Computed values

Formula  Symmetry  System  measured  Theory  Remark  Result
Au2AgCuBa4O8  I4/mmm, no. 139  at p = 10 GPa  -  PBEsol+DMFT  -  long-time d-shell moment in the paramagnet (maximum over sites) 0.039 μ_B; largest instantaneous d-electron local moment 0.760 μ_B; QP mass enhancement 1.011
Si2H2Cl4  P21/c, no. 14  -  -  LAK  doubtful  electron effective mass 1.86 m_0
C4H4GaI3N2  P-1  -  -  HSE06+D3(BJ)  -  calculated energy band gap 3.31 eV
SnKScS4  Imma, no. 74  -  -  HSE06  -  calculated E_g^dir 1.191 eV
CuPt4Ba2Ge3  P-4m2, no. 115  -  -  LDA  doubtful: it includes the strain energy of another functional's geometry  formation energy per atom -0.67 eV/atom
6H-SiC  P63mc  +2.25% shear strain between [1-100] and [11-20]  unstrained SiC (6H, P63mc): refractive index 2.7  LDA  -  onset energy of strong light absorption (abs. coeff. 10/μm) 4.511 eV; reflectance (589 nm) 22.82 %; refractive index n (λ = 589 nm) 2.829; k (589 nm) 0.000; refractive index n (λ = 193 nm) 3.809; k (193 nm) 1.855
Ca2CN2H2  P-3m1, no. 164  -  -  rev-vdW-DF2  -  B_0 59 GPa
CoMo5Ti2  Pmmm, no. 47  +3% strain applied along the [100] axis  -  HSEsol  -  calculated energy band gap 0.00 eV
LiTlGeF6  F-43m  -  -  PBEsol  -  mean atomic volume 14.2 Å^3/atom
kesterite-type SnZnCu2Se4  -  -  band gap 1.0 eV (tetragonal)  HSE06  -  calculated energy band gap 0.80 eV
Fe3YBa2O8  P4/mmm, no. 123  (100) in-plane biaxial strain of -2.25%  -  PBEsol  -  calculated energy band gap 0.00 eV
CdSe  I-43m, no. 217  keeping the HgSe lattice  unstrained CdSe (P63mc): refractive index 2.45  evGW0@r2SCAN  -  onset energy of strong light absorption (abs. coeff. 10/μm) 2.977 eV; reflectance (589 nm) 18.84 %; refractive index n (λ = 589 nm) 2.533; k (589 nm) 0.059; refractive index n (λ = 193 nm) 1.808; k (193 nm) 1.739